First-principles data

rev-vdW-DF2 run on reaction Al(dmap)I2* → AlI2* + dmap* on Al/Cu-terminated θ-CuAl2(101), dmap: 1-dimethylamino-2-propoxide (remark: an earlier saddle may be higher) finished: breaking Al-N bond distance at the TS = 3.39 angstrom, absolute value of the transition-state imaginary frequency, frozen slab = 50 cm⁻¹, Bader charge on the adsorbate in the transition state (net) = -0.58 e, zero-point energy correction to the forward activation energy = -0.03 eV
rev-vdW-DF2 run on the reaction Al(Me-amd)(C2H5)* → Al(C2H5)* + Me-amd* on Al-terminated NiAl(100), Me-amd: N,N'-dimethylacetamidinate finished: breaking Al-N bond distance at the TS = 2.54 angstrom, absolute value of the transition-state imaginary frequency, frozen slab = 79 cm⁻¹, zero-point energy correction to the forward activation energy = 0.02 eV